Computed values

RPBE run on Zr diffusion along the Σ13 (320)[001] symmetric tilt grain boundary in fcc Cu (remark: the same calculation in r2SCAN missed its lab check; may depend on the cell's width) finished: migration energy of the Zr interstitial or interstitialcy along [2-30] = 1.94 eV